HfO₂ (P2₁/c, No. 14), baddeleyite structure, axes a < b < c, β = 100°, in biaxial tension in (100), equal strains in the plane, free along its normal by r2SCAN => interatomic distance of the most elongated Hf-O neighbor pair at 0% applied biaxial strain 2.231 angstrom, interatomic distance of the most elongated Hf-O neighbor pair at 0.8% applied biaxial strain 2.255 angstrom, interatomic distance of the most elongated Hf-O neighbor pair at 2% applied biaxial strain 2.294 angstrom, interatomic distance of the most elongated Hf-O neighbor pair at 3% applied biaxial strain 2.337 angstrom, interatomic distance of the most elongated Hf-O neighbor pair at 4% applied biaxial strain 2.399 angstrom, interatomic distance of the most elongated Hf-O neighbor pair at 4.8% applied biaxial strain 2.478 angstrom